Simulation summary

Within PBEsol, trigonal aluminum indium nitride Al2InN3 in P-3m1 (remark: doubtful: it includes the strain energy of another functional's geometry) is found to have a ΔH_f of -0.7 eV/atom.
Within PBEsol, monoclinic GeSi3O8 in C2 (-1% uniaxial strain along [010]) is found to have a hole effective mass (harmonic mean over directions) of 2.362 m₀, a strain energy per atom of 0.383 meV per atom and an axial stress under uniaxial loading (tensile positive) of -0.441 GPa.
SrBaHf2O6 in P4/mmm (-0.5% uniaxial strain along [110]) was studied in LDA, where its average volume per atom equals 14 Å³/atom.
Within MACE-MPA-0 (machine-learned potential), hcp Cd in P63/mmc (+1% biaxial strain in the (0001) plane) (remark: without LO-TO splitting) is found to have a highest Γ-point phonon frequency of 90 1/cm.
rhombohedral bismuth ruthenium iron oxide Bi2RuFeO6 in R3 (-1.2% biaxial strain in the (0001) plane) was studied in WC, where its computed band gap E_g equals 0.0 eV.
Within r2SCAN, rhombohedral CuBi intermetallic in R-3m (on the lattice of CuIn) is found to have a DOS within ~0.2 eV of E_F of 0.313 states/eV per atom and an average electron speed at the Fermi level of 13.71 10⁵ m/s.
Within PBEsol, monoclinic indium gallium nitride InGa5N6 in Cm (+0.5% biaxial strain in the (001) plane) is found to have a cell length a of 12.04 angstrom, a lattice constant b of 3.249 angstrom, a c-axis lattice parameter of 7.678 angstrom, a crystal density of 6.276 g/cm^3, a mean nearest-neighbour distance of 1.958 angstrom and a shortest N–X distance (X in the first shell) of 1.918 angstrom.
Within PBE, hexagonal yttrium silver oxide YAgO2 in P-6m2 (started as P-6m2) (remark: doubtful) is found to have a DOS within ~0.2 eV of E_F of 0.111 states/eV per atom.
Al3NPAs in P3m1 was studied in PBE, where its cell length a equals 3.686 angstrom, its c-axis lattice parameter equals 9.170 angstrom, its crystal density equals 3.091 g/cm^3, its mean nearest-neighbour distance equals 2.162 angstrom, its shortest Al–X distance (X in the first shell) equals 1.896 angstrom and its maximum distance from Al to its first-shell neighbors equals 2.456 angstrom.
rhombohedral strontium aluminum tin oxide SrAl2SnO6 in R32 was studied in PBE, where its ΔH_f equals -2.4 eV/atom.
An isolated sheet of Ge2SeTe (+1.5% biaxial strain in its plane) was studied in r2SCAN+rVV10, where its mean nearest-neighbour distance equals 2.613 angstrom, its vertical height h between the lowest and highest atoms equals 8.747 angstrom, its shortest Se–X distance (X in the first shell) equals 2.528 angstrom and its maximum distance from Se to its first-shell neighbors equals 2.644 angstrom.
orthorhombic CaGeCS in Pmm2 was studied in rev-vdW-DF2, where its average volume per atom equals 20 Å³/atom.
cubic IrPt intermetallic in Pm-3m was studied in revTPSS, where its average volume per atom equals 15 Å³/atom.
Within PET-OMAD-S (machine-learned potential), Li6SiWO8 in P-42m is found to have an average volume per atom of 18 Å³/atom.
rhombohedral Hg5S3Se2 in R3m was studied in PBE, where its wavenumber of the lowest-lying optical phonon at the Brillouin zone centre (negative if imaginary) equals 17.40 1/cm.
Within PBE, alpha-Zr in P63/mmc is found to have a cell length a of 3.231 angstrom, a c-axis lattice parameter of 5.179 angstrom, a crystal density of 6.471 g/cm^3, a mean nearest-neighbour distance of 3.191 angstrom, a shortest Zr–X distance (X in the first shell) of 3.191 angstrom and a maximum distance from Zr to its first-shell neighbors of 3.231 angstrom. In experiments on it, a = 3.23 Å (hexagonal) and the density is 6500 kg/m³ (343 K).
PtAlPb in Imma was studied in PET-OMat-S (machine-learned potential), where its G_Hill equals 19.91 GPa, its Young's modulus (Voigt–Reuss–Hill average) equals 55.62 GPa, its isotropic Poisson ratio (VRH) equals 0.397, its polycrystalline longitudinal elastic wave velocity v_l equals 3.134 km/s, its aggregate shear-wave velocity V_S equals 1.296 km/s and its Debye temperature derived from elastic moduli equals 160.7 K.
monoclinic lutetium yttrium nickel silicide LuYNi4Si4 in C2/m was studied in PBE (remark: doubtful: it includes the strain energy of another functional's geometry), where its ΔH_f equals -0.8 eV/atom.
rhombohedral Ca2SbF in R-3m was studied in PET-MAD-S 1.6 (machine-learned potential), where its average volume per atom equals 25 Å³/atom.
Within PBE, orthorhombic silver silicide AgSi4 in Fmmm (remark: doubtful: it includes the strain energy of another functional's geometry) is found to have a ΔH_f of 0.4 eV/atom.
Within PBEsol, tetragonal magnesium zinc oxide MgZn3O4 in P-4m2 (+4.5% uniaxial strain along [110], other dimensions held) is found to have a mean nearest-neighbour distance of 2.000 angstrom, a shortest O–X distance (X in the first shell) of 2.000 angstrom and a maximum distance from O to its first-shell neighbors of 2.005 angstrom.
In3Al3As2Sb4 in P3m1 was studied in PBEsol, where its ΔH_f equals -0.1 eV/atom.
RuNi3SiGe3 in Pm was studied in MACE-MPA-0 (machine-learned potential) (remark: without LO-TO splitting), where its highest Γ-point phonon frequency equals 318 1/cm.
orthorhombic BaSrZrTiO6 in Pmmm (-1.6% uniaxial strain along [010]) was studied in PBE, where its average electron effective mass equals 0.62 m₀.